Computed values

Formula; Symmetry; Theory; Plasma energy [eV]; v_F,rms [×10⁵ m/s]; Product of resistivity and mean free path [×10⁻¹⁶ Ω m²]; Minimum unscreened plasma frequency [eV]; max. plasma freq. [eV]; ρλ product along the best axis [×10⁻¹⁶ Ω m²]
Y₂Ru₅AlSi₂; P4/mbm, no. 127; r²SCAN; 3.31; 3.50; 17.9; 2.40; 4.61; 10.1
Ni₂SnTe₃; P3̄m1, no. 164; r²SCAN+rVV10; 3.91; 4.62; 16.4; 3.28; 4.19; 14.6